{"formula": "reaction MoBr4(g) + 2 chd(g) → Mo(s) + 2 C6H6(g) + 4 HBr(g)", "case": "chd: 1,3-cyclohexadiene", "xc": "CCSD(T) with measured sublimation enthalpies", "ΔH_298K for the reaction [eV]": -0.61}
{"formula": "net deposition reaction RuCl4 (g) + 4⁄3 SiH3CH3 (g) -> Ru (s) + 4⁄3 SiCl3CH3 (g) + 2 H2 (g)", "xc": "CCSD(T) with measured sublimation enthalpies", "ΔH_298K for the reaction [eV]": -6.43}
{"formula": "reaction IrCp(CO)2(g) + 5/2 N2H4(g) → Ir(s) + 5 HCN(g) + 2 CO(g) + 5 H2(g)", "xc": "ωB97M-V with measured sublimation enthalpies", "remark": "this method missed its lab check", "ΔH_298K for the reaction [eV]": 4.39}